Simulation summary

Formula, Symmetry, Case, Functional, Result
Ca3Bi2O7, Cmc21, -, r2SCAN+rVV10, magnetic moment 0.00 μB/atom
MgTiNi, P4/nmm, (001) surface, r2SCAN meta-GGA, r2SCAN molecular adsorption energy of NH3 -0.71 eV
ScZr3N4, Pm-3m, rich: N, r2SCAN meta-GGA, surface energy of the most stable facet and termination in the N-rich limit 1.45 J m-2; work function Φ for the most stable facet and termination at the N-rich limit 2.23 eV
Bi7Ru16VO48, P-31m, -, r2SCAN meta-GGA, formation enthalpy -1.20 eV per atom